DFT results

Q: What does r²SCAN give for a Zn atom (bonded to 4 O; 3.54 Å from the defect) at interstitial H (charge +1; as a hydroxyl; nearest metals Ga at 2.3 Å, Zn at 2.6 Å, Zn at 2.8 Å, Ga at 3.3 Å and In at 3.5 Å) in amorphous InGaZnO4 of low density (5.24 g/cm³) (remark: such values missed their lab check; a learned potential made the glass)?
A: The C_Q(⁶⁷Zn) is -17.1 MHz and the quadrupolar asymmetry is 0.22.